Computed values

PBEsol, quasi-harmonic to first order run on inverse perovskite InDy₃N finished: mean linear thermal expansion from 300 to 1000 K by PBEsol = 9.2 10⁻⁶/K, mean linear thermal expansion at 300 K by PBEsol = 8.5 10⁻⁶/K, mean Grüneisen parameter at 300 K by PBEsol = 1.36, thermal pressure coefficient at 300 K by PBEsol = 2.45 MPa/K
r2SCAN meta-GGA run on rhombohedral NbThN₃ in R3c, no. 161 finished: electronic permittivity = 10.90, lowest optical vibration at Γ = 95 cm⁻¹, highest vibration at Γ, with the longitudinal shift = 866 cm⁻¹
r²SCAN+rVV10 run on ZrSnSe2S2 in P-3m1 finished: density = 4.86 g/cm³, energy above competing phases = 9 meV/atom, cohesive energy = 4.61 eV/atom
r2SCAN meta-GGA run on hexagonal TiK₂H₆ in P-62m, no. 189 finished: theoretical band gap = 3.30 eV
HSE06 hybrid DFT run on tetragonal YRb₃F₆ in I4/mmm, no. 139 finished: net moment = 0.00 μB per atom
r²SCAN, with a core hole run on trigonal AlRh₂Si₂ in P-3m1, no. 164, element: Rh finished: mean Rh 3d5/2 binding energy with a core hole = 307.62 eV, range of the Rh 3d5/2 binding energies over the sites = 0.00 eV
r2SCAN meta-GGA run on tetragonal Re₂O₅N in P4/mmm, no. 123 finished: density = 7.31 g/cm³, energy above competing phases = 168 meV/atom, cohesive energy = 5.59 eV/atom, states at Fermi level = 0.15 per eV per atom
r²SCAN+rVV10 run on CsSeCN in R3m finished: density = 2.78 g/cm³, cohesive energy = 4.37 eV/atom
phonons alone in PBEsol, at 300 K run on tetragonal Al₅Ni₂Sc in I4/mmm, no. 139 finished: mean free path of electrons at 300 K = 12.3 nm
DFT (PBEsol) run on Sr2RhH4 in I4/mmm finished: phonon-limited resistivity at 300 K along the best direction = 12.68 μΩ cm, ratio of the highest to the lowest resistivity by direction = 2.94, phonon-limited resistivity at 77 K by Ziman's formula = 2.40 μΩ cm, rise of the phonon-limited resistivity with temperature at 300 K = 0.449 % per K, Drude lifetime of the electrons at 300 K = 26.3 fs, plasma energy in PBEsol = 3.38 eV
r2SCAN meta-GGA run on trigonal Cu₂CeP₂ in P-3m1, no. 164 finished: density = 6.30 g/cm³, energy above competing phases = -53 meV/atom, cohesive energy = 4.57 eV/atom
DFT (PBEsol) run on rhombohedral HfInS₂ in R-3m, no. 166 finished: density = 6.71 g/cm³, states at Fermi level = 0.45 per eV per atom
an independent-particle absorption spectrum (r²SCAN+rVV10, shifted to HSE06's gap) run on triclinic Sn₂GaBr₅ in P-1, no. 2 finished: birefringence at 589 nm = 0.072, refractive index at 589 nm = 2.58, theoretical height of the onset of absorption above the band gap = 0.17 eV
r²SCAN+rVV10 run on niobium trisulphide-I finished: energy of formation = -0.95 eV per atom
a learned potential, harmonic, on a structure that the potential relaxed and DFT didn't run on NaTaSe2 in P63/mmc, element: Ta finished: lowest optical phonon at Γ (negative if imaginary) by a learned potential = 37 cm⁻¹, highest phonon at Γ without the LO shift by a learned potential = 278 cm⁻¹, lowest phonon among the waves that double the cell (negative if imaginary) by a learned potential = 25 cm⁻¹, most imaginary phonon (negative, or 0 if there is none) by a learned potential = 0 cm⁻¹, top of the phonon spectrum by a learned potential = 282 cm⁻¹, mean phonon frequency by a learned potential = 177 cm⁻¹
r2SCAN meta-GGA run on monoclinic antimony sulphoiodide in C2/m, no. 12 finished: hole mass in the heaviest direction = 3.39 mₑ, density-of-states mass of the holes = 2.75 mₑ, holes' distance to the next band at their edge = 0.97 eV, holes' least distance to the next band, among the states near their edge = 0.22 eV